Calculated properties

| Compound | Case | Theory | Remark | IR intensity per cell with the field normal to the surface [km/mol] |
|---|---|---|---|---|
| a-InGaZnO4 surface at a coverage of 6.9 OH/nm² | band of the O-H stretch of hydrogen-bonded OH bonded to Ga and In (one mode per cell) at the reacting site before the step O-H* + HfCl4 → O-HfCl3* + HCl, 1.2 nm² cell | r2SCAN+rVV10 | not checked against measurements; one small patch, and a learned potential made the glass | 9.2 |
| β-Si3N4(0001) (NH2: 6.0 nm⁻², NH: 6.0 nm⁻²) | band of the twist of CH2 bonded to C and Si (mixed with the rock of CH3 bonded to C; one mode per cell) at the reacting site after the step N-H* + Si(nPr)(OMe)3 → N-Si(nPr)(OMe)2* + MeOH, 1.5 nm² cell | PBEsol | not checked against measurements; the product may have lower forms | 32 |
| OH-terminated α-cristobalite SiO2(101) with 4.9 single Si-OH groups per nm² | band of the O-H stretch of weakly hydrogen-bonded OH bonded to Al and Si (one mode per cell) at the reacting site after the step O-SiMe3* + AlMe2(OiPr) → O-AlMe(OiPr)* + SiMe4 (earlier: SiMe3(NMe2) binds at O-H and loses NMe2 as HNMe2), 1.6 nm² cell | r2SCAN+rVV10 | not checked against measurements; the product may have lower forms | 0.0 |
| 2×1-reconstructed (100) face of silicon with one hydrogen atom chemisorbed on every dimer atom | band of the Mo-Cl stretch of Cl bonded to Mo (one mode per cell) at the reacting site after the step Si-H* + MoOCl4 → Si-MoOCl3* + HCl, 1.2 nm² cell | PBEsol | not checked against measurements; the product may have lower forms | 64 |
| clean Co(0001) | band of the Mo-Cl stretch of Cl bonded to two Co and Mo (one mode per cell) at the reacting site after the step MoCl5 → MoCl4* + Cl*, 0.8 nm² cell | r2SCAN+rVV10 | not checked against measurements; the product may have lower forms | 0.1 |
| clean Ru(0001) | band of the wag of H bonded to B and Ru (the higher in wavenumber of 2 such; one mode per cell) at the reacting site after the step BH3 → BH2* + H*, 1.0 nm² cell | r2SCAN+rVV10 | not checked against measurements; the product may have lower forms | 0.2 |